* Na2CeMnSe4 (P2/m): r²SCAN computed band gap 0.36 eV
* CeYN2 (R-3m): r²SCAN computed band gap 0.00 eV
* Mn3Nb6O11 (P-3m1): HSE06 computed band gap 1.31 eV
* Tl2CuNiF6 (P4/mmm): r2SCAN+U computed band gap 0.33 eV
* Rb2TlFeO4 (I-4): HSE06 computed band gap 2.64 eV
* CaSn7 (Fm-3m): r²SCAN computed band gap 0.00 eV
* KDN (P21/c): HSE06 computed band gap 4.51 eV
* Li2Be2S3 (C2/c): HSE06 computed band gap 4.71 eV